Relaxed structures from a DFT study of the Sb vacancy at the Al core of the 30° Shockley partial in AlSb (F-43m)

They can include metastable forms and reference structures, such as a clean host or a free molecule. Learned potentials proposed many of the starting structures, and made any amorphous part.

The defect in the dipole's cell (Al288Sb287, charge +3), relaxed in r2SCAN:
575
Lattice="23.3494 -21.4254 1.0394 22.1577 21.4254 -0.9375 0 0 17.4789" pbc="T T T"
Sb 13.61 10.251 -0.399
Al 16.145 11.15 -0.28
Al 31.297 11.109 -0.339
Sb 16.166 13.845 -0.274
Sb 18.727 6.685 -0.21
Sb 26.301 6.668 -0.162
Al 21.254 7.565 -0.169
Al 28.804 7.569 -0.208
Sb 21.226 10.239 -0.193
Sb 28.785 10.231 -0.231
Al 23.749 11.123 -0.182
Sb 23.752 13.797 -0.155
Al 18.713 14.706 -0.179
Al 26.27 14.685 -0.183
Sb 23.864 3.104 -0.077
Al 18.799 4.012 -0.132
Al 26.37 4.001 -0.095
Sb 18.775 17.387 -0.106
Sb 26.297 17.359 -0.108
Al 21.318 18.285 -0.065
Sb 14.12 -0.493 0.137
Sb 21.493 -0.452 0.068
Al 24.003 0.434 0.056
Al 16.575 0.455 0.052
Al 33.549 4.283 0.139
Al 14.143 -3.174 0.297
Al 29.261 -3.126 0.28
Sb 31.91 -7.561 0.43
Sb 34.468 -3.907 0.442
Al 11.685 -6.874 0.495
Al 34.437 -6.625 0.53
Sb 11.713 -4.246 0.504
Sb 9.142 -7.659 0.635
Al 6.645 -3.162 0.765
Al 37.024 -3.065 0.889
Sb 6.695 -0.468 0.921
Al 4.247 0.48 1.024
Sb 44.848 -0.454 1.12
Al 42.339 0.451 1.163
Sb 37.161 -0.395 1.308
Sb 4.608 3.136 1.303
Al 7.179 4.005 1.387
Sb 7.239 6.685 1.49
Al 37.577 4.141 1.616
Sb 37.636 6.778 1.678
Al 9.79 7.541 1.701
Sb 12.441 3.069 1.825
Sb 32.567 10.297 1.848
Al 12.34 11.164 1.761
Sb 35.109 3.212 1.875
Sb 14.91 6.681 1.87
Al 32.554 7.651 1.874
Sb 17.424 10.255 1.918
Sb 10.434 -0.677 1.992
Al 14.969 4.003 1.956
Sb 22.522 6.673 2.027
Sb 30.073 6.697 1.975
Al 17.444 7.574 1.957
Al 25.038 7.56 2.025
Sb 25.009 10.23 2.002
Al 19.958 11.132 1.986
Al 27.523 11.118 1.964
Sb 19.973 13.811 2.008
Sb 27.519 13.785 1.987
Al 22.503 14.697 2.037
Sb 20.075 3.116 2.078
Sb 27.604 3.103 2.114
Al 22.594 4.001 2.099
Al 30.077 4.034 2.107
Sb 22.554 17.375 2.114
Al 25.081 18.278 2.101
Sb 25.29 -0.463 2.247
Sb 32.708 -0.471 2.191
Al 27.788 0.435 2.236
Sb 20.357 -18.295 2.341
Al 22.9 -17.387 2.319
Sb 17.737 -0.448 2.298
Al 12.819 0.442 2.253
Al 20.244 0.449 2.256
Sb 22.99 -14.715 2.426
Al 25.524 -13.826 2.441
Sb 22.928 -4.015 2.382
Al 17.881 -3.12 2.406
Al 25.448 -3.133 2.395
Al 17.997 -13.779 2.502
Sb 25.546 -11.15 2.478
Sb 17.985 -11.119 2.528
Al 28.08 -10.269 2.531
Al 20.506 -10.237 2.479
Sb 20.474 -7.569 2.464
Sb 28.068 -7.59 2.506
Al 15.424 -6.7 2.548
Al 22.996 -6.686 2.45
Sb 15.379 -4.029 2.498
Sb 30.553 -4.025 2.499
Al 30.599 -6.705 2.591
Al 10.399 -3.291 2.615
Al 33.075 -3.105 2.557
Al 35.036 0.653 2.649
Sb 33.164 -11.185 2.69
Al 12.938 -10.277 2.679
Sb 12.924 -7.621 2.708
Sb 35.712 -7.558 2.742
Al 7.876 -6.773 2.837
Sb 7.887 -4.108 2.898
Al 38.261 -6.708 2.958
Sb 38.329 -4.025 3.034
Al 8.155 0.445 2.996
Al 40.889 -3.148 3.138
Sb 3.068 -0.464 3.21
Al 0.577 0.458 3.252
Sb 41.146 -0.475 3.352
Al 38.661 0.408 3.423
Sb 8.498 3.072 3.557
Sb 38.808 3.105 3.708
Al 11.076 3.902 3.942
Sb 11.072 6.608 3.916
Al 36.363 7.64 3.878
Sb 33.836 6.814 4.027
Al 13.606 7.546 4.03
Sb 13.609 10.244 3.97
Al 33.843 4.18 4.067
Sb 28.791 10.247 4.144
Al 16.149 11.126 4.098
Al 31.3 11.145 4.061
Sb 16.176 13.809 4.112
Sb 16.257 3.114 4.184
Sb 31.414 3.102 4.221
Al 18.791 4.007 4.244
Sb 18.72 6.684 4.163
Sb 26.309 6.676 4.213
Al 21.251 7.564 4.205
Al 28.813 7.583 4.17
Sb 21.226 10.241 4.177
Al 23.752 11.127 4.19
Sb 23.761 13.804 4.215
Al 18.715 14.689 4.2
Al 26.285 14.695 4.189
Sb 23.861 3.107 4.302
Al 26.36 4.006 4.298
Sb 18.78 17.368 4.282
Sb 26.335 17.373 4.261
Al 21.316 18.274 4.315
Sb 21.539 -0.452 4.434
Al 24.041 0.439 4.429
Al 31.506 0.409 4.405
Al 16.411 0.451 4.45
Sb 24.15 -18.29 4.497
Al 26.696 -17.39 4.529
Sb 29.017 -0.469 4.454
Al 19.152 -17.382 4.563
Sb 26.781 -14.715 4.629
Al 21.748 -13.812 4.622
Sb 24.259 -7.58 4.644
Sb 19.153 -4.015 4.587
Sb 26.726 -4.029 4.601
Al 21.663 -3.122 4.559
Al 29.247 -3.136 4.649
Sb 13.881 -0.47 4.563
Sb 19.227 -14.71 4.661
Al 29.323 -13.832 4.704
Sb 21.756 -11.139 4.659
Sb 29.358 -11.149 4.728
Al 24.283 -10.254 4.66
Al 16.729 -10.24 4.727
Sb 16.702 -7.577 4.716
Al 19.215 -6.684 4.652
Al 26.787 -6.703 4.677
Al 14.1 -3.139 4.673
Sb 14.219 -11.141 4.829
Sb 31.913 -7.568 4.795
Sb 34.48 -3.917 4.79
Al 31.899 -10.266 4.851
Al 11.626 -6.693 4.877
Al 34.445 -6.63 4.893
Sb 11.591 -3.999 4.889
Sb 9.131 -7.619 5.017
Al 6.71 -3.177 5.136
Al 37.068 -3.123 5.218
Sb 6.964 -0.489 5.237
Al 35.12 0.696 5.268
Al 4.433 0.446 5.36
Sb 44.844 -0.469 5.523
Sb 37.452 -0.487 5.631
Al 42.365 0.454 5.57
Sb 4.629 3.119 5.659
Al 7.191 3.994 5.735
Sb 7.247 6.677 5.848
Al 37.616 4.105 5.907
Sb 37.644 6.756 6.015
Al 9.794 7.537 6.063
Al 12.34 11.16 6.13
Sb 12.397 3.043 6.219
Sb 35.142 3.216 6.159
Sb 14.895 6.664 6.245
Al 32.57 7.634 6.237
Sb 32.572 10.283 6.231
Al 14.943 3.979 6.335
Sb 30.088 6.684 6.339
Al 17.433 7.561 6.334
Sb 17.419 10.244 6.301
Al 27.525 11.113 6.342
Sb 20.081 3.119 6.449
Al 30.137 4.015 6.386
Sb 22.527 6.675 6.399
Al 25.045 7.559 6.399
Sb 25.01 10.23 6.375
Al 19.955 11.123 6.359
Sb 19.975 13.802 6.385
Sb 27.514 13.779 6.367
Al 22.505 14.694 6.408
Sb 32.978 -0.399 6.54
Sb 27.645 3.105 6.477
Al 22.6 4.004 6.478
Sb 22.563 17.372 6.485
Al 25.089 18.282 6.463
Sb 17.763 -0.453 6.601
Sb 25.288 -0.462 6.644
Al 27.787 0.436 6.629
Al 20.262 0.451 6.591
Sb 20.4 -18.294 6.722
Al 22.924 -17.383 6.701
Sb 22.998 -14.709 6.796
Al 25.526 -13.814 6.814
Sb 25.552 -11.138 6.848
Sb 20.474 -7.567 6.841
Al 22.995 -6.686 6.825
Sb 15.382 -4.035 6.839
Sb 22.928 -4.014 6.759
Al 17.883 -3.123 6.761
Al 25.446 -3.132 6.768
Al 12.664 0.424 6.806
Al 17.996 -13.783 6.856
Sb 17.988 -11.12 6.9
Al 28.086 -10.258 6.902
Al 20.507 -10.236 6.85
Sb 28.082 -7.577 6.874
Al 15.43 -6.704 6.902
Sb 30.587 -4.001 6.856
Al 33.113 -3.063 6.896
Al 12.935 -10.278 7.012
Sb 12.927 -7.624 7.005
Al 30.615 -6.688 6.953
Sb 33.165 -11.19 7.058
Sb 35.71 -7.564 7.112
Al 7.874 -6.792 7.241
Al 10.372 -3.287 7.194
Al 38.263 -6.73 7.334
Sb 7.866 -4.128 7.316
Sb 38.329 -4.049 7.406
Al 40.885 -3.156 7.516
Sb 3.116 -0.458 7.521
Al 0.62 0.457 7.598
Al 7.996 0.476 7.551
Sb 10.366 -0.67 7.807
Sb 41.141 -0.478 7.754
Al 38.682 0.48 7.788
Sb 8.457 3.105 7.947
Sb 38.834 3.146 8.052
Al 36.376 7.641 8.208
Al 11.051 3.92 8.324
Al 33.85 4.093 8.333
Sb 11.062 6.621 8.29
Sb 13.607 10.25 8.343
Sb 33.872 6.74 8.381
Al 13.601 7.552 8.402
Sb 16.273 3.112 8.55
Sb 18.724 6.687 8.533
Al 28.828 7.559 8.532
Sb 21.224 10.24 8.55
Sb 28.793 10.223 8.516
Al 16.146 11.135 8.478
Al 31.315 11.081 8.459
Sb 16.171 13.824 8.502
Sb 31.405 3.132 8.579
Al 18.794 4.014 8.611
Sb 26.318 6.667 8.587
Al 21.252 7.566 8.573
Al 23.747 11.125 8.56
Sb 23.751 13.799 8.589
Al 18.717 14.691 8.573
Al 26.269 14.687 8.562
Sb 26.296 17.36 8.637
Al 31.637 0.475 8.695
Sb 23.884 3.107 8.674
Al 26.397 3.999 8.662
Sb 18.784 17.372 8.658
Al 21.327 18.278 8.689
Sb 29.135 -0.459 8.798
Sb 21.498 -0.448 8.813
Al 24.01 0.437 8.806
Al 16.57 0.456 8.792
Sb 24.176 -18.292 8.871
Al 19.188 -17.372 8.927
Al 26.718 -17.393 8.893
Al 21.652 -3.119 8.931
Sb 14.116 -0.493 8.877
Sb 19.234 -14.702 9.021
Sb 26.788 -14.716 8.991
Al 21.755 -13.807 8.989
Sb 21.765 -11.134 9.028
Al 24.29 -10.247 9.031
Sb 24.271 -7.573 9.014
Al 19.203 -6.68 9.023
Al 26.8 -6.693 9.044
Sb 19.138 -4.009 8.96
Sb 26.745 -4.015 8.967
Al 14.14 -3.174 9.039
Al 29.273 -3.132 9.005
Al 29.331 -13.842 9.068
Sb 29.36 -11.155 9.096
Al 16.717 -10.239 9.089
Sb 16.686 -7.573 9.089
Sb 14.199 -11.125 9.192
Al 31.899 -10.271 9.219
Sb 31.909 -7.572 9.163
Al 11.683 -6.874 9.242
Sb 11.71 -4.246 9.247
Sb 34.458 -3.928 9.153
Al 34.439 -6.642 9.264
Sb 9.148 -7.68 9.402
Al 6.644 -3.161 9.51
Al 37.037 -3.174 9.578
Sb 6.693 -0.468 9.668
Al 4.245 0.48 9.774
Sb 37.376 -0.501 9.911
Sb 44.889 -0.464 9.894
Al 42.395 0.449 9.946
Sb 4.606 3.137 10.048
Al 7.178 4.006 10.128
Al 37.636 4.12 10.237
Sb 7.238 6.687 10.232
Al 35.12 0.675 10.414
Sb 37.644 6.763 10.364
Al 9.79 7.542 10.443
Sb 35.135 3.27 10.54
Al 12.34 11.167 10.505
Sb 12.437 3.069 10.565
Sb 14.908 6.681 10.61
Sb 32.603 10.171 10.625
Sb 10.433 -0.676 10.733
Al 14.964 4.003 10.696
Sb 30.109 6.68 10.716
Al 32.645 7.482 10.652
Al 17.442 7.571 10.703
Sb 25.008 10.23 10.741
Sb 17.423 10.251 10.674
Al 19.957 11.129 10.731
Al 27.523 11.114 10.702
Sb 27.52 13.782 10.727
Sb 20.074 3.115 10.817
Al 22.593 4.001 10.836
Al 30.182 4.024 10.782
Sb 22.522 6.672 10.766
Al 25.038 7.56 10.761
Sb 19.974 13.807 10.761
Al 22.503 14.695 10.783
Al 25.083 18.278 10.848
Sb 27.686 3.104 10.854
Sb 22.557 17.372 10.867
Sb 17.731 -0.452 11.036
Sb 25.323 -0.457 10.986
Sb 32.835 -0.446 11.004
Al 12.818 0.443 10.993
Al 20.236 0.447 10.993
Al 27.834 0.435 10.961
Sb 20.417 -18.297 11.09
Al 22.944 -17.383 11.075
Sb 22.938 -4.01 11.122
Al 17.877 -3.124 11.145
Al 25.46 -3.128 11.134
Sb 23.002 -14.709 11.165
Al 18.002 -13.782 11.214
Al 25.534 -13.82 11.182
Sb 25.554 -11.142 11.218
Al 20.509 -10.235 11.214
Sb 20.478 -7.567 11.203
Sb 28.079 -7.579 11.244
Al 23.001 -6.682 11.19
Sb 15.377 -4.038 11.238
Sb 30.573 -4.009 11.229
Sb 17.988 -11.122 11.259
Al 28.088 -10.26 11.269
Al 15.42 -6.711 11.286
Al 30.612 -6.696 11.323
Al 33.109 -3.122 11.288
Sb 33.163 -11.182 11.434
Al 12.932 -10.297 11.411
Sb 12.921 -7.638 11.449
Al 10.398 -3.29 11.357
Sb 35.706 -7.552 11.489
Al 7.876 -6.772 11.583
Sb 7.887 -4.107 11.642
Al 38.249 -6.692 11.719
Al 8.158 0.45 11.736
Sb 38.293 -3.99 11.809
Al 40.871 -3.153 11.883
Sb 3.073 -0.465 11.968
Al 0.584 0.458 12.024
Sb 41.089 -0.47 12.102
Al 38.608 0.451 12.172
Sb 8.499 3.076 12.297
Sb 38.845 3.129 12.371
Al 36.357 7.592 12.562
Al 11.077 3.905 12.683
Sb 11.074 6.611 12.657
Sb 13.608 10.248 12.713
Sb 33.934 6.502 12.841
Al 13.607 7.549 12.771
Al 16.144 11.14 12.845
Al 31.312 11.117 12.779
Sb 16.254 3.111 12.921
Sb 18.72 6.678 12.903
Sb 26.311 6.671 12.944
Al 21.248 7.562 12.942
Al 28.815 7.574 12.886
Sb 21.226 10.237 12.918
Sb 28.795 10.239 12.876
Al 23.75 11.126 12.928
Sb 16.166 13.833 12.867
Al 18.709 14.7 12.944
Al 26.285 14.694 12.927
Sb 23.872 3.106 13.028
Sb 31.459 3.132 12.985
Al 34.065 3.751 12.985
Al 18.787 4.002 12.981
Al 26.376 4.002 13.007
Sb 23.763 13.802 12.956
Sb 18.763 17.381 13.031
Sb 26.34 17.372 13.001
Al 21.304 18.278 13.059
Sb 21.537 -0.456 13.165
Sb 29.067 -0.476 13.184
Al 16.407 0.447 13.188
Al 24.038 0.437 13.151
Al 31.534 0.48 13.189
Sb 24.164 -18.29 13.26
Al 19.221 -17.357 13.294
Al 26.707 -17.386 13.281
Sb 19.15 -4.023 13.326
Sb 26.744 -4.019 13.342
Al 21.66 -3.127 13.296
Sb 13.878 -0.474 13.302
Sb 19.231 -14.692 13.389
Sb 26.783 -14.71 13.373
Al 21.76 -13.802 13.358
Al 29.325 -13.828 13.447
Sb 21.761 -11.131 13.397
Al 24.29 -10.247 13.4
Sb 24.268 -7.573 13.384
Al 19.209 -6.694 13.389
Al 26.799 -6.695 13.417
Al 14.098 -3.144 13.411
Al 29.273 -3.138 13.392
Sb 29.359 -11.143 13.47
Al 16.719 -10.263 13.454
Sb 16.695 -7.596 13.454
Sb 31.906 -7.559 13.539
Sb 34.44 -3.916 13.544
Sb 14.208 -11.183 13.557
Al 31.898 -10.26 13.594
Al 11.625 -6.702 13.614
Al 34.436 -6.637 13.647
Sb 11.591 -4.007 13.628
Sb 9.136 -7.641 13.751
Al 6.71 -3.167 13.872
Al 36.959 -3.011 13.948
Sb 6.971 -0.483 13.977
Al 4.443 0.449 14.105
Sb 44.789 -0.461 14.273
Sb 37.088 -0.246 14.266
Al 42.293 0.456 14.334
Al 34.925 1.438 14.377
Sb 4.638 3.122 14.407
Al 7.198 3.998 14.478
Al 37.915 4.204 14.592
Sb 7.25 6.681 14.589
Sb 37.612 6.794 14.753
Al 9.797 7.543 14.804
Al 32.577 7.571 14.908
Sb 32.58 10.234 14.94
Al 12.343 11.168 14.873
Sb 12.4 3.043 14.958
Sb 14.897 6.663 14.984
Sb 17.422 10.243 15.036
Al 14.945 3.978 15.074
Al 30.107 4.046 15.109
Sb 22.523 6.671 15.132
Sb 30.073 6.7 15.073
Al 17.434 7.56 15.071
Al 25.039 7.558 15.127
Sb 25.007 10.227 15.109
Al 19.957 11.125 15.097
Al 27.522 11.111 15.069
Sb 19.976 13.805 15.121
Sb 27.514 13.777 15.101
Al 22.506 14.696 15.145
Sb 20.08 3.114 15.182
Sb 27.632 3.1 15.198
Al 22.597 4 15.202
Sb 22.563 17.374 15.22
Al 25.089 18.283 15.199
Sb 17.761 -0.458 15.337
Sb 33.003 -0.239 15.35
Al 20.26 0.446 15.325
Al 27.771 0.43 15.339
Sb 25.275 -0.466 15.363
Sb 20.378 -18.294 15.481
Al 22.918 -17.378 15.453
Sb 22.994 -14.705 15.539
Sb 22.926 -4.018 15.496
Al 17.88 -3.129 15.498
Al 25.446 -3.136 15.505
Al 12.668 0.424 15.545
Al 18.016 -13.784 15.596
Al 25.528 -13.806 15.555
Sb 17.976 -11.122 15.638
Sb 25.559 -11.128 15.588
Al 20.505 -10.243 15.588
Al 28.096 -10.239 15.644
Sb 20.469 -7.573 15.579
Sb 28.101 -7.55 15.617
Al 15.427 -6.714 15.639
Al 22.992 -6.69 15.563
Sb 15.38 -4.043 15.577
Sb 30.629 -3.933 15.613
Al 12.934 -10.3 15.738
Sb 12.925 -7.642 15.74
Al 30.639 -6.644 15.702
Al 33.174 -2.983 15.679
Sb 33.167 -11.182 15.799
Sb 35.707 -7.552 15.859
Al 10.374 -3.287 15.93
Al 7.87 -6.782 15.958
Sb 7.867 -4.121 16.047
Al 38.237 -6.648 16.06
Sb 38.264 -3.933 16.136
Al 40.844 -3.123 16.248
Sb 3.108 -0.456 16.253
Al 0.609 0.458 16.327
Al 8.004 0.478 16.29
Sb 10.371 -0.67 16.546
Sb 40.948 -0.435 16.478
Al 38.419 0.477 16.572
Sb 8.464 3.107 16.687
Sb 38.686 3.141 16.844
Sb 11.066 6.622 17.029
Al 36.392 7.645 17.004
Al 11.057 3.922 17.064
Sb 33.854 6.814 17.112
Al 13.605 7.553 17.14
Sb 16.277 3.111 17.288
Sb 31.256 3.126 17.343
Sb 29.049 -0.459 17.529
Al 31.53 0.469 17.474
Sb 24.17 -18.292 17.614
Al 26.714 -17.39 17.633
Al 19.115 -17.373 17.66
Sb 26.787 -14.714 17.731
Al 21.744 -13.813 17.732
Sb 19.134 -4.012 17.698
Sb 26.738 -4.02 17.707
Al 21.648 -3.122 17.668
Sb 19.209 -14.706 17.774
Al 29.331 -13.839 17.807
Sb 29.361 -11.152 17.836
Sb 21.755 -11.141 17.768
Al 24.285 -10.253 17.77
Al 16.716 -10.241 17.837
Sb 16.683 -7.575 17.828
Sb 24.266 -7.578 17.752
Al 19.2 -6.683 17.762
Al 26.795 -6.696 17.785
Sb 14.194 -11.124 17.932
Al 31.899 -10.263 17.959
